DFT results

At the RPBE level, Sc5In2N7 [C2/m] (C2/m order with 33% unlike pairs) (remark: doubtful: it includes the strain energy of another functional's geometry) shows an E_rel (reference: C2/m ordering, 38% unlike pairs) of -0.129 meV atom⁻¹.